Calculated properties

crystal  theory  remark  formation energy relative to CH₄(g), H₂O(g) and H₂(g) [eV]
CH₂OH* on the Si-terminated RhSi(011) surface (MnP structure type, axes b < a < c)  RPBE//rev-vdW-DF2  the same calculation in rev-vdW-DF2 missed its lab check  1.40